DFT-r2SCAN gives ScP$_{2}$S$_{4}$I (space group P4/mmm, no. 123) (under 1.5 GPa pressure) a lattice constant a of 4.402 Å, a lattice constant c of 9.876 Å, a density of 3.141 g/cm³, a mean distance to the nearest neighbour of 2.402 Å, a shortest distance from S to its first shell of neighbours of 2.307 Å and a longest distance from S to its first shell of neighbours of 2.307 Å.
DFT-r2SCAN predicts that Si$_{4}$GeSn$_{3}$ (space group Cm, no. 8) (-1% strain applied along the [100] axis) has a lattice constant a of 8.256 Å, a lattice constant b of 8.280 Å, a lattice constant c of 5.941 Å, a density of 4.425 g/cm³, a mean distance to the nearest neighbour of 2.480 Å and a shortest distance from Si to its first shell of neighbours of 2.407 Å.